In5RuSc (space group P4/mmm) | r2SCAN meta-GGA | mass density 7.821 g/cm3 | average nearest-neighbor distance ⟨d_NN⟩ 2.849 Å | lattice parameter a 4.561 Å | unit-cell parameter c 7.349 Å | first-shell ⟨d⟩ at the In site 3.107 Å
AlInY2N4 (space group C2/m) | r2SCAN meta-GGA | mass density 6.223 g/cm3 | average nearest-neighbor distance ⟨d_NN⟩ 2.242 Å | lattice parameter a 10.69 Å | b 3.326 Å | unit-cell parameter c 5.745 Å | lattice parameter β (conventional cell) 100.9 deg
Ba2MnTeO6 (space group P4/mmm), P4/mmm order with 33% unlike pairs | r2SCAN meta-GGA | mass density 6.626 g/cm3 | average nearest-neighbor distance ⟨d_NN⟩ 2.169 Å
C12H18Cd2Cl4N6Te2 (space group P-1) | HSE06+D3 | mass density 2.496 g/cm3 | average nearest-neighbor distance ⟨d_NN⟩ 1.362 Å | lattice parameter a 7.801 Å | b 8.852 Å | unit-cell parameter c 8.922 Å | first-shell ⟨d⟩ at the Te site 2.081 Å